Rb6AuI3Br2 (space group C2/m); r2SCAN+rVV10; rms atomic displacement of rubidium per Cartesian direction at 0 K: 0.058 Å; rms atomic displacement of gold per Cartesian direction at 0 K: 0.051 Å; rms atomic displacement of iodine per Cartesian direction at 0 K: 0.053 Å; rms atomic displacement of bromine per Cartesian direction at 0 K: 0.059 Å